Computed values

(La, H) co-doped rutile TiO₂ (1 Ti-site La and 1 interstitial H in 8 f.u.) (minimum-energy configuration among those examined, no residual stress, sp. gr. P1, rutile parent-cell axes (a ≤ b)) was studied in DFT-PBEsol (remark: the same calculation in r2SCAN+rVV10 missed its lab check; the rutile cell is partly reconstructed; undoped rutile TiO2 comes out much too soft), where its soft-mode frequency along the a axis equals 216 cm-1, its frequency of the b-polarised soft phonon equals 216 cm-1, its frequency of the c-polarised soft phonon equals 204 cm-1, its Δε_soft/ε_ion along a equals 0.15, its b-axis soft-mode contribution normalized to the b-axis ionic dielectric constant equals 0.12 and its fractional soft-mode contribution to ε_ion along c equals 0.29.

Within DFT-PBEsol, a rutile-based superlattice of TiO₂ and SiO₂ layered parallel to the (001) plane (1 and 1 cation planes in turn, stress-free, space group Cmmm, the ideal rutile cell's axes a ≤ b) (remark: the same calculation in r2SCAN+rVV10 missed its lab check; undoped rutile TiO2 comes out much too soft) is found to have a soft-mode frequency along the a axis of 253 cm-1, a frequency of the b-polarised soft phonon of 253 cm-1, a frequency of the c-polarised soft phonon of 72 cm-1, a Δε_soft/ε_ion along a of 0.57, a b-axis soft-mode contribution normalized to the b-axis ionic dielectric constant of 0.57 and a fractional soft-mode contribution to ε_ion along c of 0.97.

anatase TiO₂ co-doped with 1 Al substituting for Ti and 1 interstitial H per 16 formula units (lowest-energy configuration found, zero stress, space group P1, axes of the ideal anatase cell with a ≤ b) was studied in r2SCAN+rVV10 (remark: this method missed its lab check), where its soft-mode frequency along the a axis equals 207 cm-1, its frequency of the b-polarised soft phonon equals 256 cm-1, its frequency of the c-polarised soft phonon equals 330 cm-1, its Δε_soft/ε_ion along a equals 0.13, its b-axis soft-mode contribution normalized to the b-axis ionic dielectric constant equals 0.29 and its fractional soft-mode contribution to ε_ion along c equals 0.13.

LaScO₃ perovskite (P21/m film in (001) orientation, strained -3% along both in-plane directions, a ≤ b in the pseudocubic basis) was studied in r2SCAN+rVV10 (remark: this method missed its lab check; r2SCAN+rVV10 missed a lab check of how strain shifts anatase's soft mode), where its soft-mode frequency along the a axis equals 184 cm-1, its frequency of the b-polarised soft phonon equals 151 cm-1, its frequency of the c-polarised soft phonon equals 101 cm-1, its Δε_soft/ε_ion along a equals 0.47, its b-axis soft-mode contribution normalized to the b-axis ionic dielectric constant equals 0.45 and its fractional soft-mode contribution to ε_ion along c equals 0.10.

TiO₂ (anatase, 8 f.u.) with W on 1 of the Ti sites and N on 2 of the O sites (lowest-energy configuration found, zero stress, space group Cm, ideal anatase axes with a ≤ b) was studied in DFT-PBEsol (remark: the same calculation in r2SCAN+rVV10 missed its lab check), where its soft-mode frequency along the a axis equals 248 cm-1, its frequency of the b-polarised soft phonon equals 154 cm-1, its frequency of the c-polarised soft phonon equals 295 cm-1, its Δε_soft/ε_ion along a equals 0.63, its b-axis soft-mode contribution normalized to the b-axis ionic dielectric constant equals 0.11 and its fractional soft-mode contribution to ε_ion along c equals 0.37.

(Sr, H) co-doped rutile TiO₂ (1 Ti-site Sr and 2 interstitial H in 16 f.u.) (minimum-energy configuration among those examined, no residual stress, sp. gr. P1, rutile parent-cell axes (a ≤ b)) was studied in DFT (LDA) (remark: the same calculation in r2SCAN+rVV10 missed its lab check; the rutile cell can't hold a distortion that may lower it; undoped rutile TiO2 comes out much too soft), where its soft-mode frequency along the a axis equals 157 cm-1, its frequency of the b-polarised soft phonon equals 109 cm-1, its frequency of the c-polarised soft phonon equals 90 cm-1, its Δε_soft/ε_ion along a equals 0.20, its b-axis soft-mode contribution normalized to the b-axis ionic dielectric constant equals 0.12 and its fractional soft-mode contribution to ε_ion along c equals 0.12.

Within r2SCAN+rVV10, (Y, H) co-doped rutile TiO₂ (1 Ti-site Y and 1 interstitial H in 8 f.u.) (minimum-energy configuration among those examined, no residual stress, sp. gr. P1, rutile parent-cell axes (a ≤ b)) (remark: this method missed its lab check; the cell is polar, so this may be a frozen ferroelectric's response; undoped rutile TiO2 comes out much too soft) is found to have a soft-mode frequency along the a axis of 181 cm-1, a frequency of the b-polarised soft phonon of 181 cm-1, a frequency of the c-polarised soft phonon of 108 cm-1, a Δε_soft/ε_ion along a of 0.57, a b-axis soft-mode contribution normalized to the b-axis ionic dielectric constant of 0.54 and a fractional soft-mode contribution to ε_ion along c of 0.26.

Within DFT-PBEsol, SrTiO₃ perovskite (I4cm film in (001) orientation, strained -2% along both in-plane directions, a ≤ b in the pseudocubic basis) (remark: the same calculation in r2SCAN+rVV10 missed its lab check; the cell is polar, so this may be a frozen ferroelectric's response; r2SCAN+rVV10 missed a lab check of how strain shifts anatase's soft mode; omits the quantum motion that keeps real SrTiO3 non-polar) is found to have a soft-mode frequency along the a axis of 89 cm-1, a frequency of the b-polarised soft phonon of 89 cm-1, a frequency of the c-polarised soft phonon of 141 cm-1, a Δε_soft/ε_ion along a of 0.12, a b-axis soft-mode contribution normalized to the b-axis ionic dielectric constant of 0.12 and a fractional soft-mode contribution to ε_ion along c of 0.34.